Cu2Sb3(10-11) slab (R-3c, no. 167), 11.2 Å thick film by DFT-PBEsol -> work function 4.4 eV
Mg2C3(100) slab (C2/m, no. 12), 4.7 Å thick film by PET-MAD-S 1.6 (machine-learned potential) -> E_surf 1.4 J/m2
Zn4Se3Te (Pmm2), S substituting for Te, 1 in 4 by rVV10 -> substitutional energy -0.8 eV
Ni6VGe6 (P6/mmm, no. 191) by DFT-PBEsol -> magnetic moment per atom 0.2 Bohr magnetons per atom
Zn4La(110) slab (Cmcm, no. 63), 15.9 Å thick film by DFT-HSE06 -> calculated band gap Eg 0.0 eV
InCaF6(001) slab (Fm-3m, no. 225), 12.9 Å thick film by vdW-DF3-opt1 -> DOS near EF (about ±0.2 eV) 2.002 states/eV per atom
GaAl2As3 (P3m1), (11-20) surface, 4.0 Å film by HSE06@PBE -> ionization energy 5.9 eV
LiNbO3-type ZnSnO3 (R3c) by SevenNet-l3i5+D3(BJ) (machine-learned potential) -> formation energy per atom -1.6 eV per atom